CrAl3 [#139] by r2SCAN (remark: not the ground state; doubtful) => element-resolved orbital moment for the most magnetic element -0.004 μ_B